Calculated properties

PBEsol predicts that the (010) surface of monoclinic CuF2 (space group P21/c) (7.0 Å film) has an average nearest-neighbor distance ⟨dNN⟩ of 1.890 Å, a film thickness measured between the outermost atomic centers of 6.694 Å and a separation of the closest pair of atoms of 1.851 Å.

PBE gives a (112̄0)-oriented surface of hexagonal magnesium tin nitride (space group P6̄m2) (slab thickness = 7.5 Å) an average nearest-neighbor distance ⟨dNN⟩ of 2.117 Å, a film thickness measured between the outermost atomic centers of 5.616 Å and a separation of the closest pair of atoms of 2.103 Å.

PBEsol gives a (001)-oriented surface of orthorhombic cobalt monoboride (space group Pnma) (slab thickness = 7.8 Å) an average nearest-neighbor distance ⟨dNN⟩ of 1.904 Å, a film thickness measured between the outermost atomic centers of 6.558 Å and a separation of the closest pair of atoms of 1.734 Å.

PBE+D3(BJ) predicts that a 2D sheet of rhombohedral Bi₂SeTe₂ (space group R3̄m) (N = 3 layers) has an average nearest-neighbor distance ⟨dNN⟩ of 3.055 Å, a vertical height h between the lowest and highest atoms of 27.07 Å and a mean interlayer d-spacing of 9.919 Å.

PBE predicts that a (110)-oriented surface of tetragonal BCV₂ (space group P4/mmm) (slab thickness = 8.4 Å) has an average nearest-neighbor distance ⟨dNN⟩ of 2.050 Å, a film thickness measured between the outermost atomic centers of 6.599 Å and a separation of the closest pair of atoms of 1.949 Å.

PBEsol gives a (110)-oriented surface of cubic CoTi (space group Pm3̄m) (slab thickness = 6.2 Å) an average nearest-neighbor distance ⟨dNN⟩ of 2.467 Å, a film thickness measured between the outermost atomic centers of 4.280 Å and a separation of the closest pair of atoms of 2.377 Å.

PBE+D3(BJ) predicts that a 2D sheet of tetradymite-type Sb₂SeTe₂ (N = 2 layers) has an average nearest-neighbor distance ⟨dNN⟩ of 2.984 Å, a vertical height h between the lowest and highest atoms of 16.87 Å and a mean interlayer d-spacing of 9.820 Å.

PBEsol gives a (0001)-oriented surface of ε-diindium trisulfide (slab thickness = 5.9 Å) an average nearest-neighbor distance ⟨dNN⟩ of 2.447 Å, a film thickness measured between the outermost atomic centers of 3.187 Å and a separation of the closest pair of atoms of 2.402 Å.

PBE predicts that a (010)-oriented surface of monoclinic ordered Hf₀.₅Zr₀.₅O₂ (space group Pc) (slab thickness = 10.1 Å) has an average nearest-neighbor distance ⟨dNN⟩ of 2.065 Å, a film thickness measured between the outermost atomic centers of 9.366 Å and a separation of the closest pair of atoms of 1.961 Å.

PBEsol gives a (110)-oriented surface of orthorhombic CuSn₄ (space group Ccce) (slab thickness = 8.3 Å) an average nearest-neighbor distance ⟨dNN⟩ of 2.653 Å, a film thickness measured between the outermost atomic centers of 7.110 Å and a separation of the closest pair of atoms of 2.628 Å.

PBEsol predicts that a (110)-oriented surface of B1 aluminium nitride (slab thickness = 10.0 Å) has an average nearest-neighbor distance ⟨dNN⟩ of 1.965 Å, a film thickness measured between the outermost atomic centers of 8.501 Å and a separation of the closest pair of atoms of 1.928 Å.

PBE gives the (110) surface of TaRu2Al (space group P4/mmm) (4.4 Å film) an average nearest-neighbor distance ⟨dNN⟩ of 2.577 Å, a film thickness measured between the outermost atomic centers of 2.304 Å and a separation of the closest pair of atoms of 2.566 Å.

LDA gives a (110)-oriented surface of monoclinic C₃Nb₄Ta₂ (space group C2/m) (slab thickness = 5.9 Å) an average nearest-neighbor distance ⟨dNN⟩ of 2.083 Å, a film thickness measured between the outermost atomic centers of 4.879 Å and a separation of the closest pair of atoms of 2.034 Å.

PBE+D3(BJ) predicts that a 2D sheet of monoclinic S₂Se₂TiZr (space group Pm) (1-layer-thick film) has an average nearest-neighbor distance ⟨dNN⟩ of 2.499 Å, a vertical height h between the lowest and highest atoms of 3.068 Å, a length of lattice vector a of 3.569 Å and a lattice constant b of 6.174 Å.

PBEsol gives a (001)-oriented surface of clinoenstatite-type magnesium metagermanate (slab thickness = 10.2 Å) an average nearest-neighbor distance ⟨dNN⟩ of 1.807 Å and a film thickness measured between the outermost atomic centers of 9.071 Å.

PBE gives a (110)-oriented film of ordered Zn₀.₅Cd₀.₅O (~9 Å slab cut parallel to {100} of the cubic parent structure, with Ca occupying the outermost Cd sites) an average nearest-neighbor distance ⟨dNN⟩ of 2.185 Å, a vertical height h between the lowest and highest atoms of 7.046 Å and a minimum distance d_min from a substitution site to any atom in the rest of the slab of 2.302 Å.